According to GGA-PBEsol, Au2Cs2Mg2SSe3 (space group #8) has a mean electron mass of 0.38 m_e.
According to LDA, Al2C2Ca (space group #164) has a mean electron mass of 0.38 m_e.
At the r²SCAN level, AgS2Y (space group #156) shows a mean electron mass of 0.93 m_e.
According to GGA-PBEsol, Cl6In2Pb (space group #146) (remark: doubtful: two programs disagree under PBEsol) has a mean electron mass of 1.38 m_e.
According to r²SCAN, MgPRb (space group #129) has a mean electron mass of 0.21 m_e.
At the TASK level, ZnGeN2 (zinc germanium nitride) (space group #122) shows a mean electron mass of 0.20 m_e.
At the LDA level, CdMg2O4Zn (space group #8) shows a mean electron mass of 0.22 m_e.
According to AM05, AlCa2O6Ta (space group #225) has a mean electron mass of 0.73 m_e.
According to MS-PBEl, Cd3Ga3I3SeTe2 (space group #157) has a mean electron mass of 0.14 m_e.
According to r²SCAN, SrCO3 (strontium carbonate) (space group #160) has a mean electron mass of 0.86 m_e.
At the r²SCAN level, Na2LiTaSSe3 (space group Cm) shows a mean electron mass of 1.69 m_e.
According to GGA-PBEsol, K2Be2PAs (space group P-6m2) has a mean electron mass of 0.42 m_e.